DFT results

formula & space group & theory & result \\
\hline
Ba2SrRhO6 & C2/m & r2SCAN meta-GGA & energy above the ground-state hull 0.0 meV atom⁻¹; cohesion energy 5.02 eV atom⁻¹; density ρ 5.99 g cm⁻³ \\
Y2ScMgN & P4/mmm & r2SCAN meta-GGA & Y 4d contribution to N(EF) in states per eV per Y atom 0.88; Sc 3d contribution to N(EF) in states per eV per Sc atom 0.73; N 2p contribution to N(EF) in states per eV per N atom 0.026 \\